monoclinic HfO2 (space group P21/c), Ti on Hf's site next to interstitial Li, charge 0, spin 1/2, about C1 symmetry, nucleus: Ti with 7 O at 2.02 to 2.41 Å and 1 Li at 2.31 Å, part of the defect and with the most spin by DD-PBE0 on HSE06 geometries (remark: transition-metal guests' couplings missed their lab check; much of the isotropic part may be the PAW potential's error; the orbital term is left out, and may be large) → isotropic HFCC of titanium-47 41.3 MHz